First-principles data

Q: What does LAK on r2SCAN+rVV10 geometries give for substitutionally doped 2H-MoTe2 (P63/mmc, Ta on Mo, site fraction 12.5%, N_Ta = 1.6×10²¹ cm⁻³) (bulk layered compound, periodic impurities in the neutral charge state, lattice vectors from r2SCAN+rVV10 before doping, SOC off) (remark: not checked against measurements)?
A: The spin splitting of the valence band edge (minority minus majority) is 0.063 eV.